Calculations on an O atom (bonded to 1 In and 3 Zn; 3.12 Å from the defect) (the lower in coupling of 2 such) at an O vacancy (charge 0; the missing O was bonded to 3 In; nearest metals In at 1.8 Å, In at 1.9 Å, In at 2.3 Å, Zn at 3.1 Å and Zn at 3.2 Å) in amorphous In-Zn-O with In:Zn = 1:5 with HSE06 on r2SCAN geometries (remark: such values missed their lab check; a learned potential made the glass) yield a quadrupole coupling C_Q of ¹⁷O of -2.70 MHz. With LAK on r2SCAN geometries, we obtain for an O atom (bonded to 2 In and 1 Zn at 1.91 to 2.22 Å) in amorphous mixed oxide of indium, gallium and zinc in the atomic proportions 2:1:2 (melt-quench model no. 1, without defects) (remark: such values missed their lab check; a learned potential made the glass) a quadrupole coupling C_Q of ¹⁷O of 2.86 MHz. With LAK on r2SCAN geometries, we obtain for an O atom (bonded to 2 In and 1 Ga; 3.69 Å from the defect) at interstitial H (charge -1; as a hydroxyl; nearest metals Zn at 2.4 Å, Zn at 2.6 Å, In at 2.8 Å, Zn at 3.2 Å and In at 3.3 Å) in amorphous InGaZnO4 of low density (5.53 g/cm³) (remark: such values missed their lab check; a learned potential made the glass; metals trap two of the electrons, and in HSE06 such forms are almost never as stable as charge +1) a quadrupole coupling C_Q of ¹⁷O of 5.31 MHz. Calculations on an O atom (bonded to 1 In and 2 Ga; 3.96 Å from the defect) at interstitial H (charge +1; as a hydroxyl; nearest metals Ga at 2.4 Å, In at 2.6 Å, Ga at 2.9 Å, In at 3.0 Å and In at 3.2 Å) in amorphous In-Ga-O with In:Ga = 1:1 with HSE06 on r2SCAN geometries (remark: such values missed their lab check; a learned potential made the glass) yield a quadrupole coupling C_Q of ¹⁷O of 5.40 MHz. Calculations on an O atom (bonded to 3 In and 1 Ga; 3.40 Å from the defect) at an O vacancy holding one H (charge -1; as H on metal; the missing O was bonded to 1 In, 1 Ga and 2 Zn; nearest metals In at 1.4 Å, In at 2.1 Å, In at 2.1 Å, Zn at 3.0 Å and Ga at 3.4 Å) in amorphous mixed oxide of indium, gallium and zinc in the atomic proportions 4:2:3 with HSE06 on r2SCAN geometries (remark: such values missed their lab check; a learned potential made the glass; metals trap two of the electrons, and in HSE06 such forms are almost never as stable as charge +1; the sign means little, as η is near 1) yield a quadrupole coupling C_Q of ¹⁷O of -1.50 MHz. With DFT-r2SCAN, we obtain for an O atom (bonded to 3 In and 1 Zn at 2.08 to 2.25 Å) in amorphous mixed oxide of indium, gallium and zinc in the atomic proportions 2:1:1 (melt-quench model no. 4, without defects) (remark: such values missed their lab check; a learned potential made the glass) a quadrupole coupling C_Q of ¹⁷O of -2.65 MHz and a field-gradient asymmetry η of 0.43. Calculations on an O atom (bonded to 1 In and 3 Zn; 3.05 Å from the defect) at interstitial H (charge -1; as a hydroxyl; nearest metals Zn at 2.2 Å, In at 2.4 Å, In at 2.6 Å, In at 2.7 Å and Ga at 3.0 Å) in amorphous In-Ga-Zn oxide (In:Ga:Zn = 3:1:2) with LAK on r2SCAN geometries (remark: such values missed their lab check; a learned potential made the glass; metals trap two of the electrons, and in HSE06 such forms are almost never as stable as charge +1) yield a quadrupole coupling C_Q of ¹⁷O of -1.62 MHz. With LAK on r2SCAN geometries, we obtain for an O atom (bonded to 1 In, 1 Ga and 1 Zn; to 1 In, 1 Ga and 2 Zn without the defect; 3.86 Å from the defect) at interstitial H (charge -1; as a hydroxyl; nearest metals Zn at 2.4 Å, Zn at 2.5 Å, Zn at 2.6 Å, Ga at 2.6 Å and Zn at 3.0 Å) in amorphous mixed oxide of indium, gallium and zinc in the atomic proportions 1:3:6 (remark: such values missed their lab check; a learned potential made the glass; metals trap two of the electrons, and in HSE06 such forms are almost never as stable as charge +1; includes a lasting rearrangement of the glass) a quadrupole coupling C_Q of ¹⁷O of -3.54 MHz.